Computed values

Calculations on LiRuCl6 [P-1] with GGA-PBEsol yield a total magnetic moment per atom of 0.00 μ_B/atom. With DFT-LDA, we obtain for CoCrN2 [#186] (on the lattice of CoMoN2) a total magnetic moment per atom of 0.49 μ_B/atom. Calculations on ω-iron with r²SCAN+SOC yield a total magnetic moment per atom of 2.82 μ_B/atom. When Fe (Im-3m) is measured, the saturation moment per atom is 2.22 μB (ground state). With GGA-PBEsol, we obtain for YMnFeSi2 [#119] a total magnetic moment per atom of 0.55 μ_B/atom. With HSE, we obtain for CsCl-type ZnMn a total magnetic moment per atom of 2.06 μ_B/atom. With r²SCAN, we obtain for BaLaCoO4 [#107] a total magnetic moment per atom of 0.42 μ_B/atom. With TPSS, we obtain for Cu3Au-type MnNi3 (+2% uniaxial strain along [110]) a total magnetic moment per atom of 1.28 μ_B/atom. Experimentally, unstrained MnNi3 (Cu3Au type, Pm-3m) has a saturation moment per atom of 1.1 μB (0 K, ordered state). Calculations on TiWS2Te2 [P-6m2] with HLE17 yield a total magnetic moment per atom of 0.02 μ_B/atom. Calculations on EuMoCoP2 [#119] with GGA-PBEsol yield a total magnetic moment per atom of 1.36 μ_B/atom. Calculations on CaCoOS [#36] (+4.5% shear strain between [010] and [100]) with r²SCAN+rVV10 yield a total magnetic moment per atom of 0.00 μ_B/atom. Calculations on TiBiS2 [P-6m2] with r²SCAN yield a total magnetic moment per atom of 0.23 μ_B/atom. With v2-sregTM, we obtain for Fe5Co [#65] (on the lattice of Fe5Ir) a total magnetic moment per atom of 2.44 μ_B/atom.